According to r2SCAN meta-GGA, tetragonal iron aluminum silicide Fe$_{5}$AlSi$_{4}$ (101) (P4/mmm, no. 123) (8.1 Å slab) (remark: doubtful: this method may have relaxed the cell to another structure than the given one) has a surface energy of 2.6 J/m2.
According to PET-MAD-S 1.6 (machine-learned potential), rhombohedral potassium scandium selenide KScSe$_{2}$ (11$\bar{2}$0) (R3m, no. 160) (13.8 Å slab) has a surface energy of 0.6 J/m2.
At the MACE-MPA-0 (machine-learned potential) level, trigonal vanadium cobalt nickel silicide V$_{3}$CoNi$_{2}$Si$_{3}$ (11$\bar{2}$0) (P3m1, no. 156) (3.7 Å slab) shows a surface energy of 1.6 J/m2.
According to HSE06 hybrid DFT, orthorhombic tantalum niobium tungsten silicide TaNbWSi$_{6}$ (100) (Fmm2, no. 42) (6.9 Å slab) (remark: doubtful: it includes the strain energy of another functional's geometry) has a surface energy of 2.4 J/m2.
According to r2SCAN+rVV10, the (100) surface of monoclinic MnFe$_{2}$Ni$_{3}$ intermetallic (C2/m, no. 12) (11.1 Å slab) (remark: doubtful: it includes the strain energy of another functional's geometry) has a surface energy of 2.6 J/m2.
At the DFT (PBEsol) level, the (100) surface of In3PAs2 (I-4m2) (4.3 Å film) shows a surface energy of 0.5 J/m2.
According to DFT-LDA, tetragonal Sc$_{4}$PS$_{4}$ (110) (I4/m, no. 87) (11.5 Å slab) (remark: doubtful: it includes the strain energy of another functional's geometry) has a surface energy of 1.3 J/m2.
According to HSE03, the (101) surface of tetragonal ScZr$_{4}$In$_{5}$ intermetallic (P4/mmm, no. 123) (9.3 Å slab) (remark: doubtful: it includes the strain energy of another functional's geometry) has a surface energy of 1.5 J/m2.
At the PBEsol+U level, the (100) surface of Ca2CuO3 (Immm) (9.7 Å film) (remark: doubtful: it includes the strain energy of another functional's geometry) shows a surface energy of 1.5 J/m2.
At the DFT (PBEsol) level, the (100) surface of orthorhombic AuSn intermetallic (Pnma, no. 62) (13.0 Å slab) shows a surface energy of 0.8 J/m2.
At the EAM (force field) level, the (110) surface of tetragonal AuAg$_{8}$ intermetallic (I4/mmm, no. 139) (6.1 Å slab) shows a surface energy of 0.9 J/m2.
At the DFT (PBEsol) level, monoclinic gold gallium sulfide AuGaS$_{2}$ (010) (Cc, no. 9) (8.4 Å slab) shows a surface energy of 0.4 J/m2.
At the GAM level, the (110) surface of orthorhombic Ni$_{2}$AgCu$_{5}$ intermetallic (Pmm2, no. 25) (4.2 Å slab) (remark: doubtful: it includes the strain energy of another functional's geometry) shows a surface energy of 1.2 J/m2.
According to DFT (PBEsol), the (110) surface of cubic mercury difluoride (HgF$_{2}$) (Fm$\bar{3}$m, no. 225) (3.9 Å slab) has a surface energy of 0.4 J/m2.
At the r2SCAN+SOC level, the (110) surface of Zr4Al (I4/m) (19.8 Å film) (remark: doubtful: it includes the strain energy of another functional's geometry) shows a surface energy of 2.1 J/m2.
At the DFT (PBEsol) level, orthorhombic tungsten molybdenum germanide WMo$_{2}$Ge$_{6}$ (010) (Fmmm, no. 69) (8.2 Å slab) shows a surface energy of 1.7 J/m2.
At the r2SCAN meta-GGA level, alpha-BaCu$_{2}$S$_{2}$ (001) (5.1 Å slab) shows a surface energy of 0.6 J/m2.
According to DFT-LDA, the (100) surface of BaAgGa3 (I4mm) (9.0 Å film) (remark: doubtful: it includes the strain energy of another functional's geometry) has a surface energy of 0.9 J/m2.
At the DFT (PBEsol) level, the (100) surface of tetragonal TiVAl$_{2}$ intermetallic (I4/mmm, no. 139) (11.6 Å slab) shows a surface energy of 1.9 J/m2.
At the DFT-LDA level, the (110) surface of orthorhombic V$_{2}$Ru$_{2}$Ga intermetallic (Cmcm, no. 63) (8.9 Å slab) (remark: doubtful: it includes the strain energy of another functional's geometry) shows a surface energy of 3.3 J/m2.
According to MACE-MPA-0 (machine-learned potential), the (110) surface of tetragonal RhBi$_{4}$ intermetallic (P4/nbm, no. 125) (19.9 Å slab) has a surface energy of 0.5 J/m2.
At the mBEEF level, the (10$\bar{1}$0) surface of hexagonal SrLaIn intermetallic (P6$_{3}$/mmc, no. 194) (9.7 Å slab) (remark: doubtful: it includes the strain energy of another functional's geometry) shows a surface energy of 1.0 J/m2.
At the HSE03 level, the (110) surface of tetragonal Fe$_{5}$PtPd$_{3}$Ni intermetallic (P4mm, no. 99) (7.5 Å slab) (remark: doubtful: it includes the strain energy of another functional's geometry) shows a surface energy of 1.7 J/m2.
At the r2SCAN meta-GGA level, the (110) surface of tetragonal Hf$_{3}$MoRu$_{2}$ intermetallic (P4/mmm, no. 123) (11.4 Å slab) shows a surface energy of 2.5 J/m2.